Calculated properties

Calculations on the gas-phase dissociative ionization e⁻ + GeMe2(SiH3) → GeMe(SiH3)⁺ + CH3 + 2 e⁻ with PBE0-D3(BJ)//ωB97X-D3(BJ) (remark: not checked against measurements) yield a 0 K thermochemical threshold energy of 9.92 eV. With r2SCAN meta-GGA, we obtain for Pt on Si's site in ZrSi2 [Cmcm] (the 4c Si site whose nearest neighbor is Si at 2.60 Å) a defect relaxation volume (216-site supercell) of 1.7 Å³, a separation between the defect atom and its nearest Si neighbour of 2.53 Å and a Q_Bader(Pt), defect atom of -1.34 e. Calculations on C diffusing interstitially in Al3Ti [I4/mmm, no. 139] (at the highest saddle for diffusion in three dimensions, C next to 1 Ti and 3 Al) with r2SCAN meta-GGA yield a Bader charge on C of -2.55 e and a C Bader volume of 16.6 Å³. Calculations on a Ga atom (with a share of the trapped electrons; neighbours O at 1.88, 1.90 and 1.91 Å; nearest metal In at 2.66 Å; 3.06 Å from the defect) at interstitial H (charge -1; as a hydroxyl; nearest metals Ga at 2.4 Å, Zn at 2.5 Å, Zn at 2.9 Å, Zn at 2.9 Å and Ga at 3.1 Å) in a-InGaZnO4 cooled at a rate of 3 × 10¹² K/s with r2SCAN ΔSCF (remark: not checked against measurements; a learned potential made the glass; metals trap two of the electrons, and in HSE06 such forms are almost never as stable as charge +1; without the cell's charged background, about 0.2 eV higher per unit of positive charge) yield a Ga 2p BE shift vs. mean Ga BE of the defect-free film of -0.48 eV. With rev-vdW-DF2, we obtain for the reaction Al(CH3)3Cl* → Al(CH3)2Cl* + CH3* on Ru(0001) (remark: this method missed its lab check; a bond is so stretched that an adsorbate may be little more than its pieces; the path may not begin at the reactant's pose; only an estimate, as no saddle converged; further bonds break past the saddle) an activation barrier relative to the adsorbed reactant of 1.37 eV. Calculations on HfO2 in the antipolar Pbca phase with W substituting on 12.5% of cation sites and cation vacancies on 6.25% of cation sites compensating the charge (stress-free, one quasi-random Hf26W4O64 cell) with DFT-LDA (remark: not checked against measurements) yield an E − E_Pca2_1 of -12.3 meV per formula unit. Calculations on H in an interstitial position (H_i) in low quartz (SiO2) (charge 0, spin 1/2, about C2 symmetry, nucleus: O with 2 Si at 1.61 to 1.62 Å, 2.42 Å from the atom with the most spin, mean of 2 alike) with PBEsol on HSE06 geometries (remark: this charge is never the stable one) yield a Fermi contact hyperfine coupling a_iso of ¹⁷O of -8.69 MHz, an electron–nuclear dipolar coupling constant T for ¹⁷O (A∥ = A_iso + 2T) of -5.03 MHz, a ¹⁷O quadrupolar coupling constant C_Q of -5.18 MHz and a Voronoi spin population of the atom of 0.028 electrons. Calculations on an O vacancy with added 2 H near the interface of amorphous Al2O3 on amorphous InGaZn4O7 (5.2 Å into the amorphous Al2O3 from interface 1) with r2SCAN meta-GGA (remark: one site in one model; one charge is only metastable; the passivant doesn't stay bonded at the defect; includes a wider rearrangement of the stack; an unsure charge correction; the same calculation in HSE06 missed its lab check) yield a +4/+2 CTL referenced to the VBM of amorphous InGaZn4O7 of 1.51 eV.